crystal	system	functional	remark	result
bare amorphous InGaZnO4	Cl atom (bonded to Si, and to Zn of the surface) of intact adsorbed Si2Cl6, coverage 0.86 per nm²	r2SCAN ΔSCF on r2SCAN+rVV10 geometries	not checked against measurements; one small patch, and a learned potential made the glass; at best metastable, as a reacted form is lower	core-level Cl 2p3/2 binding-energy shift (relative to Cl bonded to Si in gaseous Si2Cl6) -0.59 eV; initial-state part of the Cl 2p3/2 shift (relative to Cl bonded to Si in gaseous Si2Cl6) 0.92 eV; final-state (screening) part of the Cl 2p3/2 shift (relative to Cl bonded to Si in gaseous Si2Cl6) -1.51 eV
MgO(100) (clean surface)	Cl atom (bonded to B, and to Mg of the surface; one of 3 alike) of intact adsorbed BCl3, 0.71 nm⁻² coverage	PBEsol ΔSCF on r2SCAN+rVV10 geometries	not checked against measurements; a bond of the surface opens	core-level Cl 2p3/2 binding-energy shift (relative to Cl bonded to B in gaseous BCl3) -3.05 eV
clean (111) surface of iridium	Cl atom (in Cl2Si; bonded to Si, and to Ir of the surface) of reacted SiHCl3 (split into Cl2Si (on Ir), H (on Ir) and Cl (on Ir)), 0.98 nm⁻² coverage	PBEsol ΔSCF on r2SCAN+rVV10 geometries	not checked against measurements; other products may be lower	core-level Cl 2p3/2 binding-energy shift (relative to Cl bonded to Si in gaseous SiHCl3, after adding the adsorbate-free surface's work function) -2.06 eV
clean (010)-oriented NiSi surface (Pnma convention, b shorter than a and c)	Cl atom (bonded to S, and to Ni of the surface; one of 2 alike) of intact adsorbed SOCl2, 0.89 nm⁻² coverage	r2SCAN ΔSCF on r2SCAN+rVV10 geometries	not checked against measurements; the thin slab distorts; the surface is metastable, as it has a lower form; at best metastable, as a reacted form is lower	core-level Cl 2p3/2 binding-energy shift (relative to Cl bonded to S in gaseous SOCl2, after adding the adsorbate-free surface's work function) -3.62 eV; initial-state part of the Cl 2p3/2 shift (relative to Cl bonded to S in gaseous SOCl2, after adding the adsorbate-free surface's work function) -0.69 eV; final-state (screening) part of the Cl 2p3/2 shift (relative to Cl bonded to S in gaseous SOCl2, after adding the adsorbate-free surface's work function) -2.93 eV
clean (0001) surface of ruthenium	Cl atom (bonded to 3 Ru of the surface) of the adsorbed product of the step MoOCl4 → MoOCl3* + Cl*, 0.99 nm⁻² coverage	r2SCAN ΔSCF on r2SCAN+rVV10 geometries	not checked against measurements; the product may have lower forms	core-level Cl 2p3/2 binding-energy shift (relative to Cl bonded to Mo in gaseous MoOCl4, after adding the adsorbate-free surface's work function) -1.94 eV; initial-state part of the Cl 2p3/2 shift (relative to Cl bonded to Mo in gaseous MoOCl4, after adding the adsorbate-free surface's work function) 0.56 eV; final-state (screening) part of the Cl 2p3/2 shift (relative to Cl bonded to Mo in gaseous MoOCl4, after adding the adsorbate-free surface's work function) -2.50 eV
TiN(100) (clean surface)	Cl atom (bonded to Al, and to Ti of the surface) of intact adsorbed AlMe2Cl, 0.86 nm⁻² coverage	RPBE ΔSCF on r2SCAN+rVV10 geometries	not checked against measurements; the hole is probably overscreened in this small cell	core-level Cl 2p3/2 binding-energy shift (relative to Cl bonded to Al in gaseous AlMe2Cl, after adding the adsorbate-free surface's work function) -2.72 eV
fluorinated wurtzite ZnO(10-10), with 11.9 F per nm²	Cl atom (bonded to 3 Zn of the surface) of reacted MoO2Cl2 (split into ClMoO2 (on F, O and Zn) and Cl (on Zn)), 0.75 nm⁻² coverage	PBEsol ΔSCF on r2SCAN+rVV10 geometries	not checked against measurements; the surface is metastable, as it has a lower form; other products may be lower	core-level Cl 2p3/2 binding-energy shift (relative to Cl bonded to Mo in gaseous MoO2Cl2) -0.74 eV
amorphous SiO2 with a surface OH density of 4.1 nm⁻²	Cl atom (in ClH2OSi; bonded to Si; accepting an H bond from O) of the adsorbed product of the step O-SiHCl2* + H2O → O-SiHCl(OH)* + HCl (earlier: SiHCl3 binds at O-H and loses Cl as HCl), 0.69 nm⁻² coverage	HSE06 ΔSCF on r2SCAN+rVV10 geometries	not checked against measurements; one small patch, and a learned potential made the glass; the surface is metastable, as it has a lower form; the product may have lower forms	core-level Cl 2p3/2 binding-energy shift (relative to Cl bonded to Si in gaseous SiHCl3) -0.62 eV